Computed values

Compound, Space group, Theory, Average volume per atom [Å³/atom]
SnPbSi, No. 12, GGA-PBEsol, 27.2